Simulation summary

[r²SCAN+rVV10] Sb_2 cluster on low-cristobalite SiO2(101) with 4.9 single silanol groups per square nanometre, lowest-energy 3D or upright configuration: minimum intra-cluster Sb-Sb bond length = 2.48 angstrom, nearest-neighbour distance to surface H = 3.00 angstrom, cluster charge by Bader (QTAIM) partitioning = 0.08 e, cluster-projected net spin moment, Hirshfeld scheme = 0.0 μ_B, adhesion energy of the cluster to the support, without cluster relaxation energy (positive = attractive) = 0.31 eV